{"compound": "non-crystalline HfO2 confined between the (001) faces of two TiN electrodes", "system": "N atom (bonded to 4 Ti at 2.05 to 2.12 Å and 1 Hf at 2.17 Å; 2.2 Å from the defect's centre; in the electrode's outer plane) at a Ti vacancy (in the electrode's outer plane) in a stack", "method": "LAK ΔSCF on r2SCAN geometries", "remark": "atoms' shifts narrowly missed their lab check; one small model of the interface; the stack has a lower, rebuilt form", "XPS binding-energy shift of N 1s from the same atom's defect-free value [eV]": -0.74}
{"compound": "NbSi2", "space_group": "P6_222", "system": "bismuth diffusion via vacancies, Si-site species + V_Si pair, chemical-potential range cut off by elemental precipitation or spontaneous vacancies, stability against other compounds not imposed", "method": "r²SCAN", "remark": "this method missed its lab check; diffusion in real samples may be far faster", "diffusion activation energy at the equilibrium vacancy concentration under Nb-rich conditions [eV]": 2.01, "diffusion activation energy at the equilibrium vacancy concentration under Si-rich conditions [eV]": 2.81}